Calculated properties

According to r2SCAN, Ce3ThO8 [Pm-3m] has a second-order elastic constant C<sub>11</sub> of 364 GPa, a second-order elastic constant C<sub>12</sub> of 107 GPa and a second-order elastic constant C<sub>44</sub> of 57.4 GPa.